Calculated properties

Q: What does r²SCAN give for InRuO4 [P21/c]?
A: The bulk modulus B0 is 200 GPa.

Task: estimate the r²SCAN result for MgIr4Ge6 [No. 121].
Answer: bulk modulus B0 166 GPa

Q: What does r²SCAN give for MAX-phase Zr2GaC?
A: The bulk modulus B0 is 137 GPa.

Task: estimate the r²SCAN result for Y3AlGe3 [Cmcm].
Answer: bulk modulus B0 85 GPa

Q: What does r²SCAN give for Ta3Mo2Rh [No. 65]?
A: The bulk modulus B0 is 247 GPa.

Q: What does r²SCAN give for Mn3FeTe6 [No. 146]?
A: The bulk modulus B0 is 46 GPa.

Q: What does r²SCAN give for ReSi2O3(PO4)3 [No. 2]?
A: The bulk modulus B0 is 39 GPa.

Task: estimate the r2SCAN+U result for Sr6Mn3FeO14 [Amm2].
Answer: bulk modulus B0 145 GPa

Task: estimate the r²SCAN result for α-AgSbS2 [C2/c].
Answer: bulk modulus B0 26 GPa

Q: What does r2SCAN+rVV10 give for AgTa2F12 [P-1]?
A: The bulk modulus B0 is 21 GPa.

Task: estimate the r²SCAN result for SrCo2In9 [No. 191].
Answer: bulk modulus B0 64 GPa

Task: estimate the r²SCAN result for Y3Mg3RhCuGa [P-6].
Answer: bulk modulus B0 68 GPa